orthorhombic MnCr5 (space group Cmmm, orthorhombic); r²SCAN; magnetization: 0.14 T; spin polarization P at the Fermi energy: 69 %
CaLa2Y2 (space group R-3m); r²SCAN; interband imaginary permittivity ε″ at 3 eV: 7.9; interband imaginary permittivity ε″ at 5 eV: 2.3